DFT results

Formula & System & Theory & Remark & Result \\
\hline
OH-covered bixbyite In2O3(111), bridging OH site density 3.4 per nm² & reaction O-H* + InCp → O-In* + CpH (first ligand exchange), 1.78 nm² cell & transition-state theory on rev-vdW-DF2//r2SCAN+rVV10 & r2SCAN+rVV10 missed its lab check on barriers; a higher saddle may lie on the way; a lower path may exist & lg(r/s⁻¹) per free surface site, gas → TS, 1 Torr, 400 °C 2.4; log10 of the surface reaction rate constant in s⁻¹, starting from the adsorbed state, at 100 °C -5.3; log10 of the surface reaction rate constant in s⁻¹, starting from the adsorbed state, at 200 °C -1.4; log10 of the surface reaction rate constant in s⁻¹, starting from the adsorbed state, at 300 °C 1.2; log10 of the surface reaction rate constant in s⁻¹, starting from the adsorbed state, at 400 °C 3.0 \\
the gas-phase oxidative addition W(CO)5 + NH3 → WH(NH2)(CO)5 & - & ωB97X-D3(BJ) & - & W Hirshfeld charge (first reactant) 0.13 e; length of the nitrogen–hydrogen bond that reacts in the second reactant 1.01 Å; second-reactant Mayer bond order for the N–H bond that undergoes reaction 1.00; Hirshfeld partial charge on the N atom of the second reactant -0.33 e \\
S_Ni at the Σ3 (111)[1-10] STGB in CsCl-type NiAl & one solute atom per 0.57 nm² & RPBE & not checked against measurements & segregation energy at the most stable site, relative to a substitutional site in bulk NiAl (negative = favorable segregation) -1.31 eV \\
an O vacancy with 2 N in place of 2 O beside it near the interface of amorphous Al2O3 on amorphous InGa3Zn2O8 & 0.3 Å into the amorphous InGa3Zn2O8 from interface 1 & HSE & one site in one model & net spin moment, q = +1 1 Bohr magnetons; Hirshfeld spin on the main spin-bearing atom, N, q = +1 0.78 Bohr magnetons \\